First-principles data

r2SCAN meta-GGA gives the (11-2) surface of LiCaMgSiN$_3$ [C2/m, monoclinic] an ionization energy of 3.44 eV.